## Ho3PbN (Pm-3m), (211) surface
DFT (r2SCAN) results
γ_surf: 1.14 J m-2

## CuZn18W17N36 (P3m1), (111) surface
DFT (r2SCAN) results
γ_surf: 1.84 J m-2

## NiV2Se4 (P-3m1), (0001) surface
r2SCAN+rVV10 results
γ_surf: 0.21 J m-2

## LaPd2Al2 (P4/nmm), (110) surface
r2SCAN+rVV10 results
γ_surf: 1.58 J m-2

## tetragonal Sc3MgAg4 (#123), (001) face
DFT (r2SCAN) results
γ_surf: 1.06 J m-2

## cubic Ti3AlC4 (#221), (100) face
DFT (r2SCAN) results
γ_surf: 1.61 J m-2

## Ta4GaSi (P4/mcc), (100) surface
DFT (r2SCAN) results
γ_surf: 2.84 J m-2

## Ba8Sr7WO4(O2)14 (P1), (001) surface
DFT (r2SCAN) results
remark: perhaps lowered by a distortion
γ_surf: 0.52 J m-2